Calculated properties

trigonal Ca2SF2 [P-3m1], (10-11)-oriented surface, 9.0 Å film
functional: LDA
electron affinity: 1.49 eV

SiTe [C2], sheet, 3 layers
functional: MS1
electron affinity: 3.44 eV